DFT results

Calculations on TiRh₂Au in P4/mmm, #123 with r2SCAN yield an optical absorption per unit volume of a small spherical particle in water between 400 and 700 nm of 6.9 μm²/μm³ and an optical absorption per unit volume of a small spherical particle in water between 700 and 1350 nm of 2.3 μm²/μm³.